Calculated properties

| Crystal | System | Method | Remark | log10 of the site-normalised net rate (s⁻¹) at 150 °C, parallel reactions not considered | log10 of the site-normalised net rate (s⁻¹) at 250 °C, parallel reactions not considered | log10 of the site-normalised net rate (s⁻¹) at 350 °C, parallel reactions not considered |
|---|---|---|---|---|---|---|
| amorphous HfO2 with 6.7×10¹⁴ OH/cm² | reaction Hf(NMe2)4 → HfC8H24N4(H)* (in which the surface's O-H bond parts, with what it took from the surface in brackets; Hf(NMe2)4 = tetrakis(dimethylamido)hafnium) at a full inhibitor layer of 1-octanethiol (bound by OctSH + OH* → C8H17S* + H2O; 4.2 per nm²), 1.19 nm² periodic slab, gas held at 10 Pa | transition-state theory on ωB97M-V//r2SCAN+rVV10 | not checked against measurements; from a constrained structure, not a true saddle; one patch of a glass that a learned potential made; the final products' energy is unknown; with estimated vibrations | -40.0 | -33.4 | -28.9 |
| W (110), bare | reaction [C6H5O3P]H* + HfCl4 → [C6H5O3P]HfCl3* + HCl at a full inhibitor layer of phenylphosphonic acid (bound by PhPO3H2 → PC6H6O3* + ½ H2; 2.0 per nm²), 1.48 nm² periodic slab, gas held at 10 Pa | transition-state theory on optB88-vdW//r2SCAN+rVV10 | not checked against measurements; with estimated vibrations | 4.1 | 4.0 | 3.7 |
| amorphous SiO2 with 4.1×10¹⁴ OH/cm² | reaction [C7H5O2]* + Ru(tmm)(CO)3 → [C7H5O2]Ru(tmm)(CO)2* + CO (Ru(tmm)(CO)3 = tricarbonyl(trimethylenemethane)ruthenium) at a full inhibitor layer of benzoic acid (bound by PhCOOH + OH* → C7H5O2* + H2O; 3.4 per nm²), less one molecule per cell,, 1.45 nm² periodic slab, gas held at 10 Pa | transition-state theory on r2SCAN+rVV10 | not checked against measurements; an unconfirmed saddle; one patch of a glass that a learned potential made; the slab has a lower form; with estimated vibrations | -12.1 | -9.7 | -8.1 |
| bare Cu(111) | reaction [C4H9S]* + SiH2(NEt2)2 → NEt2* + [C4H9S]SiH2(NEt2) (SiH2(NEt2)2 = bis(diethylamino)silane) at a full inhibitor layer of butanethiol (bound by BuSH → C4H9S* + ½ H2; 6.1 per nm²), 1.48 nm² cell, gas at 10 Pa | transition-state theory on optB88-vdW//r2SCAN+rVV10 | not checked against measurements; a surface atom is drawn up, over an unknown barrier; from a constrained structure, not a true saddle; the final products' energy is unknown; with estimated vibrations | -30.7 | -25.4 | -21.7 |